Simulation summary

| Compound | Case | Functional | Remark | Activation barrier [eV] |
|---|---|---|---|---|
| amorphous SiO₂ with 4.1 × 10¹⁴ OH groups/cm² | reaction O-H* + O-Ge(OH)3* → (O)2Ge(OH)2* + H2O (condensation; following O-H* + GeCl4 → O-GeCl3* + HCl and then O-GeCl3* + H2O → O-GeCl2(OH)* + HCl and then O-GeCl2(OH)* + H2O → O-GeCl(OH)2* + HCl and then O-GeCl(OH)2* + H2O → O-Ge(OH)3* + HCl; the grafted Ge is bonded to one O of the surface), simulation box cross-sectional area: 1.45 nm2 | HSE06-D3(BJ)//r2SCAN+rVV10 with a CCSD(T) cluster correction | not checked against measurements; one patch of a glass that a learned potential made | 0.75 |